First-principles data

The (101) surface of Ni3Ge (space group I4/mmm) (ending in half a plane of Ni over Ni and Ge) was studied in r2SCAN meta-GGA, where its outer atoms move out from slab middle (Ni) equals -0.22 Å.